With r2SCAN+rVV10, we obtain for TlRb2Cs3Br6 (C2/m) a pressure derivative of the band gap of -36.9 meV/GPa, a computed hydrostatic deformation potential of the gap (dE_g/dlnV) of 0.58 eV, a computed change in the smallest direct energy gap per unit volumetric strain of 0.40 eV and a bulk modulus of 15.6 GPa.

Calculations on Pt2Ir2La5 (Cmce) with DFT (r2SCAN) yield an intraband plasma frequency of 2.18 eV, a r.m.s. Fermi speed of 3.06 ×10⁵ m/s, a ρλ of 34.2 ×10⁻¹⁶ Ω m², a lowest free-carrier plasma energy of 1.57 eV, a largest principal plasma frequency of 2.53 eV and a ρλ along the most favorable axis of 27.3 ×10⁻¹⁶ Ω m².

Calculations on C15H11ClO2 (P-1) with r2SCAN+rVV10 yield a C11 of 23.4 GPa, a C12 of 7.8 GPa, a C13 of 8.2 GPa, a C22 of 17.3 GPa, a C23 of 8.4 GPa and a C33 of 60.0 GPa.

Calculations on K2H3PO8Se (Pc) with DFT (r2SCAN) yield an energy offset between the first and second valence bands of 0.03 eV.

Calculations on ScIrPdGa (I-4m2) with DFT (r2SCAN) yield a heat of formation of -0.87 eV atom⁻¹.

Calculations on Rh3V2Mg (P4/mmm) with DFT (r2SCAN) yield an intraband plasma frequency of 4.13 eV, a r.m.s. Fermi speed of 3.73 ×10⁵ m/s, a ρλ of 11.7 ×10⁻¹⁶ Ω m², a lowest free-carrier plasma energy of 3.65 eV, a largest principal plasma frequency of 4.35 eV and a ρλ along the most favorable axis of 10.4 ×10⁻¹⁶ Ω m².

Calculations on PtIBr3 (Cc) with r2SCAN+rVV10 yield a computed smallest direct gap including spin–orbit coupling (SOC) of 0.73 eV.

Calculations on SnSc4AsTe2 (P2/m) with DFT (r2SCAN) yield an unscreened free-carrier plasma energy ħω_p of 3.21 eV, a lowest principal unscreened plasma frequency of 2.93 eV, a lowest bulk plasmon energy of 16.21 eV, a percentage of solar radiation absorbed by an opaque slab of 59 %, a VLT (10 nm film) of 38 % and a hyperbolic bandwidth of 0.00 eV.

With r2SCAN+rVV10, we obtain for Al2Mg2Po5 (P-3m1) a mean Bader charge on magnesium atoms of 1.60 e, a mean Bader charge on aluminum atoms of 1.72 e and a mean Bader charge on polonium atoms of -1.33 e.

Calculations on Cu2Lu2O2SeS (P4mm) with DFT (r2SCAN) yield a heat of formation of -2.15 eV atom⁻¹.

With DFT (r2SCAN), we obtain for LiPa2TaO8 (Cmmm) an electron effective mass along the c axis of 5.0 m₀, an electron m* (∥ a) of 5.6 m₀ and an electron effective mass me* along the b direction of 6.1 m₀.

With DFT (r2SCAN), we obtain for the 119Sn Mössbauer spectrum of Sn4Rh6B (P63/mmc) a mean IS (vs. CaSnO3 or SnO2) of 1.69 mm/s.

Calculations on Ga2Ca6Ge (Immm) with DFT (r2SCAN) yield an atomic volume of 29.9 A^3/atom.

With DFT (r2SCAN), we obtain for RhCo5Hf6 (C2/m) an atomic volume of 16.0 A^3/atom.

With DFT (r2SCAN), we obtain for NiAs-type TiSe a Curie–Weiss temperature of -373 K.

With DFT (r2SCAN), we obtain for Pt2YLa2 (P4/mbm) an intraband plasma frequency of 2.82 eV, a r.m.s. Fermi speed of 2.63 ×10⁵ m/s, a ρλ of 18.2 ×10⁻¹⁶ Ω m², a lowest free-carrier plasma energy of 2.77 eV, a largest principal plasma frequency of 2.92 eV and a ρλ along the most favorable axis of 17.8 ×10⁻¹⁶ Ω m².

Calculations on Al2AgSe4 (I-4) with r2SCAN+rVV10 yield a heat of formation of -0.67 eV atom⁻¹.

With DFT (r2SCAN), we obtain for Ga7Ni2Sc3 (Cmmm) an imaginary part of the interband dielectric function at 3 eV of 15 and an imaginary part of the interband dielectric function at 5 eV of 10.

With DFT (r2SCAN), we obtain for CaAg2(CO3)2 (R-3) an in-plane (ab) hole effective mass of 5.1 m₀ and an effective mass of holes in the c direction of 12 m₀.

Calculations on PuK2Cl6 (P-1) with r2SCAN+rVV10 yield a shear modulus of 2.9 GPa, a Young's modulus of elasticity of 8.1 GPa, a lateral contraction ratio ν of 0.41, a D_calc of 3.38 g cm⁻³, a bulk modulus of 14.4 GPa and a universal anisotropy index A^U of 6.5.

With DFT (r2SCAN), we obtain for KCm(NH2)4 (C2/c) a K-site Vzz of 1.85 ×10²¹ V/m², a (Vxx − Vyy)/Vzz at the K site of 0.56, a magnitude of the K quadrupole coupling constant of 2.69 MHz and a highest K NQR frequency of 1.41 MHz.

Calculations on BaSrCaMgSi2O8 (P3m1) with DFT (r2SCAN) yield a heat of formation of -3.25 eV atom⁻¹.

Calculations on CuHfGe (Pnma) with DFT (r2SCAN) yield an incompressibility of 153 GPa.

Calculations on Pt6Ge2Si (P-62m) with DFT (r2SCAN) yield a Re εr at 633 nm wavelength of 13 and an absorptive part ε2 of the complex permittivity for 633 nm light of 30.